Calculated properties

OH-terminated α-cristobalite SiO₂(101) with 4.9 single Si-OH groups per nm², band of the Si-O stretch of OH bonded to Si (mixed with the bend of OH bonded to Si; motion of the slab's own bonds; the lower in wavenumber of 2 such; one mode per cell) at the reacting site after the step O-HfCl3* + H2O2 → O-HfCl2(OOH)* + HCl (earlier: HfCl4 binds at O-H and loses Cl as HCl), in-plane cell area of 1.6 nm² by rev-vdW-DF2 (remark: not checked against measurements; the product may have lower forms) → surface-normal component of the infrared intensity per cell 89 km/mol